Computed values

We ran PBEsol ΔSCF on r2SCAN+rVV10 geometries on a C atom (bonded to H, O and 2 C) of intact adsorbed InMe2(OiPr) on α-cristobalite SiO2(101) with 4.9 single silanols per nm² (coverage 0.61 per nm²) (remark: not checked against measurements; at best metastable, as a reacted form is lower) and found that its core-level C 1s binding-energy shift (relative to C bonded to H, O and 2 C in gaseous InMe2(OiPr)) is 0.42 eV.
When a C atom (in C6H18HfN3; bonded to 3 H and N; one of 6 alike) of the adsorbed product of the step O-H* + Hf(NMe2)4 → O-Hf(NMe2)3* + HNMe2 on hydroxylated monoclinic HfO2(001), with 7.6 bridging OH per nm² (coverage 0.95 per nm²) is calculated with HSE06 ΔSCF on r2SCAN+rVV10 geometries (remark: not checked against measurements; the product may have lower forms), the core-level C 1s binding-energy shift (relative to C bonded to 3 H and N in gaseous Hf(NMe2)4, a mean over 8 such atoms) is -0.46 eV.